{"compound": "diamond cubic Si", "space_group": "Fd-3m, no. 227", "system": "interstitial Sc (Sc_i), charge 0, spin 3/2, about Td symmetry, nucleus: Si with 4 Si at 2.32 to 2.45 Å and 1 Sc at 2.51 Å, 2.51 Å from the atom with the most spin, mean of 4 alike", "method": "HSE06 hybrid DFT", "remark": "the ground state is unsure; sensitive to the k-mesh; the isotropic part lacks core polarization", "isotropic ²⁹Si hyperfine coupling a [MHz]": -19.5, "axial ²⁹Si hyperfine coupling b (A∥ = a + 2b) [MHz]": -1.29}